Ba2SiO4 (P21/m, monoclinic) was studied in HSE, where its average nearest-neighbor distance around Si (CN = 4) equals 1.636 angstrom.
Within r²SCAN, BeZnSi2As4 (C2, monoclinic) is found to have an average nearest-neighbor distance around Si (CN = 4) of 2.365 angstrom.
Mg2Zn2SiGeO8 (Cm) was studied in r²SCAN, where its average nearest-neighbor distance around Si (CN = 4) equals 1.647 angstrom and its average nearest-neighbor distance around Ge (CN = 4) equals 1.782 angstrom.
Ge3SnSi4 (Cm) was studied in r²SCAN, where its average nearest-neighbor distance around Si (CN = 4) equals 2.407 angstrom and its average nearest-neighbor distance around Sn (CN = 4) equals 2.594 angstrom.
Within r²SCAN, Li2Si3GeAs6 (P1) is found to have an average nearest-neighbor distance around Si (CN = 4) of 2.373 angstrom.
SrMn2SiGe (Cmcm, orthorhombic) was studied in r²SCAN, where its average nearest-neighbor distance around Si (CN = 4) equals 2.533 angstrom.
Within HSE, Ag4Hg2SiGeS8 (Pm, monoclinic) is found to have an average nearest-neighbor distance around Si (CN = 4) of 2.135 angstrom and an average nearest-neighbor distance around Ge (CN = 4) of 2.224 angstrom.